Calculated properties

formula; space group; system; functional; remark; equilibrium Ea for Ti-vacancy-assisted diffusion from the ground-state site, Ti-rich [eV]; activation energy for Ti-vacancy-mediated diffusion at equilibrium under Si-rich conditions, referenced to the most stable site [eV]
titanium disilicide (TiSi2); No. 70; dissolved W, element-rich limits at μi = μi(pure element) or where a vacancy formation energy reaches zero, other compounds neglected; r²SCAN; this method missed its lab check; 9.62; 8.03
pentatitanium trisilicide (Ti5Si3); No. 193; dissolved Mo, element-rich limits at μi = μi(pure element) or where a vacancy formation energy reaches zero, other compounds neglected; r²SCAN; "this method missed its lab check; this route is in doubt"; 6.01; 4.70